Within r²SCAN, Ga₂BN₃ [#44] (at 5 GPa) is found to have a V/N of 9.2 A^3/atom. Within sX-LDA, aluminum antimonate [#63] is found to have a calculated band gap of 3.09 eV. Within WC, KIBr₂ [#194] is found to have a V/N of 48.6 A^3/atom. Within MACE-MPA-0 (machine-learned potential), Ni₃AuCu₂In₂ [#38] is found to have an incompressibility of 117 GPa.